Compound  Symmetry  Case  Method  Nv*K* (n-type, n = 10²¹ cm⁻³, T = 600 K)  Best-to-worst-axis S²σ ratio at 600 K, at the electron concentration that maximises the best-axis S²σ  Fermi surface complexity factor at a hole concentration of 10²¹ cm⁻³ and 600 K  Ratio of the maximum p-type power factor along the best axis to the worst-axis power factor at the same carrier concentration and 600 K
barium aluminum niobate (Ba₂AlNbO₆)  Fm-3m, #225  temperature: 600, doping: 21  r2SCAN meta-GGA  4.8  1.0  4.7  1.0